Crystal & Case & Method & Remark & Energy of reaction with all species adsorbed separately [eV] \\
\hline
CHCHCHCC* + O* -> CCHCHCC* + OH* on Ir (100) & - & r2SCAN+rVV10//rev-vdW-DF2 & not checked against measurements & 0.11 \\
detachment of acac from BH in BHOC(CH$_3$)(CHC(CH$_3$)(O))* on Rh(100), with both fragments remaining adsorbed & acac: acetylacetonate & r2SCAN+rVV10//rev-vdW-DF2 & not checked against measurements; a bond is so stretched that an adsorbate may be little more than its pieces & -0.38 \\
the reaction N2O* → NO* + N* on Ru(0001) precovered with 2.9 CH2CHCH2 per nm² & 1.02 nm² cell & RPBE//rev-vdW-DF2 & not checked against measurements & -1.94 \\
Al(CH$_3$)F(ads) → AlF(ads) + CH$_3$(ads) on NiAl(100) with Al termination & - & optB88-vdW//rev-vdW-DF2 & this method puts whole depositions too far uphill & -0.34 \\
the reaction CH2CCH* → CH2CC* + H* on Al/Cu-terminated θ-CuAl2(101) & - & r2SCAN+rVV10//rev-vdW-DF2 & not checked against measurements & 0.49 \\